DFT results

r²SCAN+rVV10 gives Mg3(PO4)2·8H2O (space group C2/m) an electrons per atom (filled shells, H 1s) of 0.4, a band centre from the valence band top (filled shells, H 1s) of -6.90 eV, an electrons per atom (filled shells, P 3p) of 1.0, a band centre from the valence band top (filled shells, P 3p) of -4.61 eV, an electrons per atom (filled shells, O 2p) of 5.1 and a band centre from the valence band top (filled shells, O 2p) of -3.14 eV. DFT (r2SCAN) gives CuCrHfS4 (space group P2/m, No. 10) an electrons per atom (filled shells, Cu 3d) of 9.7, a band centre from the valence band top (filled shells, Cu 3d) of -1.86 eV, an electrons per atom (filled shells, Cr 3d) of 4.7, a band centre from the valence band top (filled shells, Cr 3d) of -2.67 eV, an electrons per atom (filled shells, Hf 5d) of 2.6 and an electrons per atom (filled shells, S 3p) of 4.7.